Simulation summary

cristobalite-like GeSe2 in #122, Fe_i center; DFT-HSE06 (remark: a lower state may be missing; less sure for a partly filled d or f shell; the host's gap may be too narrow; this method missed its lab check); trap level E_t − E_v (2+/1+): 1.06 eV; trap depth E_c − E_t (2+/1+): 1.39 eV; trap level E_t − E_v (1+/0): 1.97 eV; trap depth E_c − E_t (1+/0): 0.48 eV
homogeneous gas-phase conversion of PtCl2(CO)2 to Pt(N(CH3)2)Cl(CO)2 by ligand exchange with Al(N(CH3)2)3 releasing Al(N(CH3)2)2Cl; collision-limit rate theory on ωB97M-V//ωB97X-D3(BJ) (remark: not checked against measurements; no saddle was found, and the real rate may be far lower; one step's saddle wasn't found in DFT; the pair may be trapped as a complex); upper limit to log10 of the reaction efficiency k/k_coll at 100 °C (high-pressure limit): -0.1; upper limit to log10 of the reaction efficiency k/k_coll at 200 °C (high-pressure limit): -0.1; upper limit to log10 of the reaction efficiency k/k_coll at 300 °C (high-pressure limit): -0.1; upper limit to log10 of the reaction efficiency k/k_coll at 400 °C (high-pressure limit): -0.1
hydroxylated α-Al2O3(0001) with 15.3 bridging OH per nm², reaction O-Ta(NMe2)4* + H2O → O-Ta(NMe2)3(OH)* + HNMe2 (co-reactant's ligand exchange; following O-H* + Ta(NMe2)5 → O-Ta(NMe2)4* + HNMe2; the grafted Ta is bonded to one O of the surface), periodic cell with a 1.37 nm² cross section; r2SCAN+rVV10; post-reaction HOMO level of the slab relative to E_vac (any gaseous by-product removed): -4.87 eV; post-reaction slab LUMO (vs. vacuum, any volatile product removed): -1.32 eV; change in slab dipole per cell along the outward normal from before to after the step, once any volatile product has left: -0.12 e Å
BaTiO3–CaTiO3 perovskite superlattice with (110) orientation, 1 and 1 cation planes in turn, stress-free, space group Amm2, pseudocubic axes a ≤ b; r2SCAN+rVV10 (remark: not checked against measurements; functionals give different forms of the perovskite cell; the cell is polar, so this may be a frozen ferroelectric's response); ionic polarisation (point-charge model, formal valences): 53.1 μC cm⁻²
In-Zn-O in the amorphous phase (In:Zn at. ratio 5:1), In atom (bonded to 5 O; to 6 O without the defect; 2.32 Å from the defect) at an O vacancy (charge 0; the missing O was bonded to 4 In; nearest metals In at 1.9 Å, In at 2.3 Å, In at 2.5 Å, In at 2.7 Å and Zn at 3.1 Å); HSE06 on r2SCAN geometries (remark: such values missed their lab check, which had only other elements; a learned potential made the glass; it may ionize in a larger cell); indium-115 quadrupolar coupling C_Q: 223 MHz
β-Si3N4(0001) with a mixed termination of 6.0 NH2 nm⁻² and 6.0 NH nm⁻², etch step (*N)2(*NH)Si(OCH3) + H2O(g) → (*N)2(*NH)Si(OH) + CH3OH(g) (H2O replacing OCH3), periodic slab with a lateral area of 1.50 nm²; RPBE//r2SCAN+rVV10 (remark: not checked against measurements); adsorption energy of the pre-reaction complex (negative if exothermic): -0.13 eV; energy of the separated products relative to the separated reactants: -0.49 eV; energy of reaction from infinitely separated reactants to surface-bound products prior to desorption: -0.62 eV; energy required to desorb the volatile reaction product: 0.12 eV
fluorinated monoclinic HfO2(001), with 7.6 bridging F per nm², Zn atom (bonded to 2 C, and to O of the surface) of intact adsorbed ZnEt2, coverage 0.95 per nm²; r2SCAN+rVV10 (remark: one of several forms of this termination; the surface is metastable, as it has a lower form); minimum Zn–C bond length: 1.94 Å; longest Zn–C bond length: 2.02 Å; zinc–oxygen bond distance to the surface: 2.06 Å; height above the topmost non-hydrogen atom of the adsorbate-free surface: 1.7 Å
scission of the Sn-O bond of Sn(OH)3-OZn(OH)(H2O)2 by HF in aqueous medium, with Sn(OH)3-OZn(OH)(H2O)2 a cluster model of an oxide of In, Ga, Zn or Sn such as IGZO or ITO, extra explicit H2O: 3, etchant: 1 mol/L, path: alternative to lowest found, mechanism: metal binds incoming group first; PBE0-D3(BJ)/SMD//B3LYP-D4 (remark: this method missed its lab check; the metal has fewer neighbors than in many solids, so may react far more easily than its film; the metal may hold too few waters; ωB97M-V's barriers on metals are below measured ones; forms with a further bridge, which can be much lower, were left out); Gibbs free energy barrier at 25 °C (largest rise from the reactants or any preceding minimum): 50.1 kJ mol⁻¹
solid Hf(C7H14NO)4 (C7H14NO has SMILES CC(C)N=C([O-])C(C)C), P-1 molecular solid, 4 f.u. in each primitive cell, hypothetical packing borrowed from the analogous zirconium compound; r2SCAN-D4//rev-vdW-DF2 (remark: the same calculation in rev-vdW-DF2 missed its lab check on differences between like compounds); sublimation energy excluding zero-point and thermal contributions: 131.9 kJ mol⁻¹; ΔH_sub(298 K) estimated as ΔE_static − 2RT: 127.0 kJ mol⁻¹; D4 contribution to ΔE_sub (static): 98.6 kJ mol⁻¹
lone Mn adatom on 3% biaxially compressed Al(111); transition-state theory on r2SCAN+rVV10 (remark: not checked against measurements; only a scale, as the barrier is under 3 kT); Γ_hop per path in the easiest direction at 25 °C: 6.4e+11 s⁻¹; Γ_hop per path in the easiest direction at 100 °C: 8.2e+11 s⁻¹; Γ_hop per path in the easiest direction at 250 °C: 1.1e+12 s⁻¹; Γ_hop per path in the easiest direction at 400 °C: 1.3e+12 s⁻¹
amorphous HfO2 film on amorphous Al2O3, O atom (bonded to 3 Al at 1.77 to 1.83 Å; 2.3 Å from the defect's centre; 3.7 Å into the amorphous Al2O3 from the interface) at an O vacancy (charge 0; 3.1 Å into the amorphous Al2O3 from the interface) in a stack; PBEsol ΔSCF on HSE06 geometries (remark: atoms' shifts narrowly missed their lab check; one small model of the interface); ΔBE (O 1s, same atom, with defect minus without): 0.01 eV; initial-state component of the O 1s CLS vs. the same atom in the defect-free cell: 0.25 eV; ΔE_B^final(O 1s), screening term only, vs. the same atom without the defect: -0.24 eV
CF substituting for S in freestanding monolayer 2H-WS2; DFT-HSE06 (remark: a lower bound, as the guest's own compounds aren't counted; not checked against measurements); formation energy for q = 0, W-rich, with μ_C set by graphite and μ_F by F2 gas: -0.46 eV; formation energy for q = 0, S-rich, with μ_C set by graphite and μ_F by F2 gas: 0.91 eV
bilayer of MoSiGeN4 (N-Si-N-Mo-N-Ge-N from the bottom) on WSi2N4 in AbBcBbA CaAbAaC stacking, atomic planes listed from the bottom, A/B/C for anions, layers strained to share one in-plane unit cell; r2SCAN+rVV10 (remark: not checked against measurements); VB edge position at Γ relative to E_vac on the upper side: -5.842 eV; layer-resolved VBM weight (layer 1, numbered bottom to top): 83 %; layer-resolved VBM weight (layer 2, numbered bottom to top): 17 %; K-valley conduction band edge E_c relative to the vacuum level on the upper side: -4.267 eV; share of the CBM partial charge density in layer 1 from the bottom: 0.00 %; share of the CBM partial charge density in layer 2 from the bottom: 100 %
NiCl* on Si-precovered Ni-terminated δ-Ni2Si(100) (cell axes ordered b < a < c, 15.3 Si per nm²), simulation cell of 1.05 nm² in the surface plane; RPBE//rev-vdW-DF2 (remark: the same calculation in rev-vdW-DF2 missed its lab check on clean surfaces; a bond is so stretched that an adsorbate may be little more than its pieces); formation energy relative to Ni(s), HCl(g) and H2(g): -1.08 eV; change in adsorbate binding energy from the clean surface (positive = weakened, negative = strengthened): -0.06 eV
alpha-quartz SiO2 in #154, (Cu_i + C_Si) complex, charge 0, C1 symmetry, local vibrational mode: the highest of 3, mainly a stretch of O-C; HSE06 at r2SCAN's lattice (remark: its lab check passed, but had no case like this); harmonic frequency: 1469 1/cm
gas-phase dissociative ionization e⁻ + ZrF(NMe2) → ZrF + NMe2⁺ (rearranged) + 2 e⁻; B2GP-PLYP-D3(BJ)//ωB97X-D3(BJ) (remark: not checked against measurements; a ground state's spin is unsure; spin-contaminated); thermodynamic threshold (T = 0 K): 9.64 eV
alpha-quartz GeO2 in P3121, Be on Ge's site; DFT-HSE06; emission bandwidth at 300 K for electron capture by a center of charge -1: 0.75 eV
In-Ga-O in the amorphous phase (In:Ga at. ratio 2:1), O atom (bonded to 3 In; 3.59 Å from the defect) at an O vacancy (charge 0; the missing O was bonded to 1 In and 2 Ga; nearest metals Ga at 1.5 Å, In at 2.1 Å, Ga at 2.1 Å, In at 3.0 Å and In at 3.5 Å); DFT-r2SCAN (remark: such values missed their lab check; a learned potential made the glass); NQCC C_Q for ¹⁷O: 5.76 MHz; η (EFG): 0.27
Ba-alloyed rock-salt CaO containing 8 Ba in place of Ca per 16 formula units, single SQS realization, relaxed to zero stress then held at constant strain, P1 symmetry, a ≤ b ≤ c in the pseudocubic frame, monodomain state at 0 K; DFT (LDA) (remark: not checked against measurements); large-signal permittivity along b over ±1 MV/cm: 32.0; polarisation response to a 1 MV/cm field along b, in the less polarisable sense: 2.30 μC cm⁻²; charged energy density for a b-axis field of 1 MV/cm with the dielectrically stiffer polarity: 1.12 J/cm³; b-axis polarization induced by a 1 MV/cm field of the softer polarity: 3.19 μC cm⁻²; stored energy density U under an electric field of 1 MV/cm in the more polarizable sense along b: 1.76 J/cm³
amorphous In-Ga-Zn-O (In:Ga:Zn = 2:1:1), Zn atom (bonded to 4 O at 1.89 to 2.29 Å), quenched, defect-free, sample ID 8; HSE06 on r2SCAN geometries (remark: such values missed their lab check; a learned potential made the glass); nuclear quadrupole coupling constant C_Q of ⁶⁷Zn: -32.6 MHz
regular As-As bond with added H and OH near the interface of Al2O3 on As-terminated In0.5Ga0.5As(001), 1.2 Å inside the In0.5Ga0.5As from interface 1, where its top As-terminated (001) surface meets Al2O3; DFT-r2SCAN (remark: one site in one model; this method missed its lab check); O–H separation at charge state 0: 0.969 Å; harmonic O-H stretching-mode wavenumber (q = 0): 3558 1/cm; O-H stretch wavenumber with anharmonic correction, charge 0: 3299 1/cm; harmonic ν̃(O–D) for defect charge 0: 2590 1/cm; ν_anh(O-D), charge 0: 2453 1/cm
Ga-Zn-O in the amorphous phase (Ga:Zn at. ratio 5:1), metal with the most spin at an O vacancy (charge +1); HSE06 on r2SCAN geometries (remark: not checked against measurements; a learned potential made the glass; this method's Ga and In couplings were 30 to 70% too small in two measured radicals; the isotropic part lacks core polarization; such forms are almost never the stable ones; some sites may ionize in a larger cell; some sites aren't minima in HSE06); A_iso(⁶⁹Ga), averaged over 32 sites where that is Ga: 2392 MHz; min. A_iso(⁶⁹Ga) of 32 sites where that is Ga: 684 MHz; maximum isotropic hyperfine coupling constant of ⁶⁹Ga over 32 sites where that is Ga: 4409 MHz; 1σ spread of ⁶⁹Ga A_iso over 32 sites where that metal is Ga: 1008 MHz; isotropic ⁶⁹Ga hyperfine coupling (mean over the 25 sites where it's bonded to 3 O): 2496 MHz
clean Cu(110), surface Cu atom (bonded to 11 Cu, and to Si of the adsorbate; 1.1 Å below the adsorbate-free surface's top heavy atom) beside the adsorbed product of the step SiH4 → SiH3* + H*, adsorbate coverage of 0.93 per nm²; RPBE ΔSCF on r2SCAN+rVV10 geometries (remark: its lab check passed, but had no case like this; the product may have lower forms); E_B(Cu 2p3/2) (E_F = 0, calibrated to one experimental line): 933.05 eV; Cu 2p3/2 BE shift from the substrate signal: 0.24 eV
cerium-doped wurtzite Zn0.67Mg0.33O (2.08% of the cation sites) with 2.08% compensating cation vacancies, zero pressure, single Zn30Mg16CeO48 SQS realization, uniform (no nucleation or domain walls) switching through the layered hexagonal structure; DFT (LDA) (remark: not checked against measurements; probably an upper bound); ΔE_sw (switching barrier): 57.4 meV per formula unit